Compound & Symmetry & System & Method & Remark & Result \\
\hline
Rh5Ni & Cmmm & on the lattice of Rh5Pt & SevenNet-0 (machine-learned potential) & - & VRH shear modulus G 61.45 GPa; E$_{Hill}$ 167.3 GPa; Poisson's ratio (Voigt–Reuss–Hill average) 0.362; longitudinal wave speed c$_L$ in a polycrystal 5.088 km/s; shear sound speed (polycrystalline) 2.369 km/s; Debye temperature (elastic) 325.8 K \\
Be$_2$Sn$_2$P$_3$Sb & C2 & in the Be$_2$Sn$_2$P$_3$As lattice & r2SCAN meta-GGA & - & VRH shear modulus G 51.68 GPa; E$_{Hill}$ 130.1 GPa; Poisson's ratio (Voigt–Reuss–Hill average) 0.258; longitudinal wave speed c$_L$ in a polycrystal 5.763 km/s; shear sound speed (polycrystalline) 3.290 km/s \\
Mn$_3$Pb & Pm$\bar{3}$m & - & PET-OMat-S (machine-learned potential) & not the ground state & VRH shear modulus G 36.60 GPa; E$_{Hill}$ 82.40 GPa; c$_{11}$ 66.39 GPa; c$_{12}$ 21.86 GPa; c$_{44}$ 51.06 GPa; Poisson's ratio (Voigt–Reuss–Hill average) 0.126 \\
TaW$_6$Al & P4/mmm & - & EAM (force field) & - & VRH shear modulus G 111.1 GPa; E$_{Hill}$ 287.6 GPa; c$_{11}$ 388.8 GPa; c$_{12}$ 146.3 GPa; c$_{13}$ 166.9 GPa; c$_{33}$ 361.3 GPa \\